DFT (PBEsol) run on tetragonal KNaGdTaO5 in P4/nmm finished: largest spin moment on one atom = 6.883 μB
r²SCAN+rVV10 run on monoclinic Sr3Cr2O8 in C2 finished: largest spin moment on one atom = 0.817 μB
MS1 run on monoclinic CsVS2 in C2/c, (001) face, 10.3 Å thin film finished: largest spin moment on one atom = 2.077 μB
HSE12s run on rhombohedral RbAmO2F2 in R-3m, (11-20) face, 8.5 Å thin film finished: largest spin moment on one atom = 3.603 μB
DFT (PBEsol) run on UGeO4 in I41/a finished: largest spin moment on one atom = 1.638 μB
DFT (PBEsol) run on hexagonal HCoOCl in P63mc, (11-20) face, 4.9 Å thin film finished: largest spin moment on one atom = 2.406 μB
optPBE-vdW run on rhombohedral Sr3Gd4O9 in R3 finished: largest spin moment on one atom = 6.772 μB
optB88-vdW run on monoclinic SrAgCrTe3 in P21/m finished: largest spin moment on one atom = 3.421 μB
r2SCAN meta-GGA run on Sr4HgSn2 in R-3m, Sb substituting for Sn, 1 in 8 finished: largest spin moment on one atom = 0.037 μB
mTASK run on tetragonal Rb3Mn2Br7 in I4/mmm, neutral bromine vacancy (site 1 of 3), 24 atoms/cell (remark: not the ground state) finished: largest spin moment on one atom = 4.762 μB
r2SCAN meta-GGA run on orthorhombic PbFe2HfO6 in Pmn21, (010) face, 11.1 Å thin film (remark: not the ground state) finished: largest spin moment on one atom = 4.037 μB
HSE06+D3(BJ) run on VOBr2 in Immm finished: largest spin moment on one atom = 0.902 μB